GGA-PBEsol run on Sr6Ga9Al13Zn2 (C2), middle pair (remark: doubtful) finished: interaction energy of the pair (negative for attraction) = 0.036 eV
r2SCAN+SOC run on Sc2PdPt8Bi (I4/mmm), middle pair (remark: doubtful: it includes the strain energy of another functional's geometry) finished: interaction energy of the pair (negative for attraction) = 0.005 eV
OFR2 run on Pd3Nb6S16Br2 (P1), far pair (remark: doubtful: it includes the strain energy of another functional's geometry) finished: interaction energy of the pair (negative for attraction) = -0.192 eV
PET-OMat-S (machine-learned potential) run on Co5IrPd6 (P3m1), middle pair finished: interaction energy of the pair (negative for attraction) = 0.013 eV
GGA-PBEsol run on Pb6SbSnS8 (P1), long dopant–dopant distance finished: interaction energy of the pair (negative for attraction) = 0.097 eV
HSE06+D3(BJ) run on Pt3Pd3S11Cl (C2/m), pair arrangement: intermediate (remark: doubtful: it includes the strain energy of another functional's geometry) finished: interaction energy of the pair (negative for attraction) = 0.535 eV
HSE run on Sc7TaAg4Zn4 (C2/m), far pair (remark: doubtful: it includes the strain energy of another functional's geometry) finished: interaction energy of the pair (negative for attraction) = -0.021 eV
HSE run on Ge9S9AsSe8, sheet, far pair (remark: doubtful: it includes the strain energy of another functional's geometry) finished: interaction energy of the pair (negative for attraction) = -1.599 eV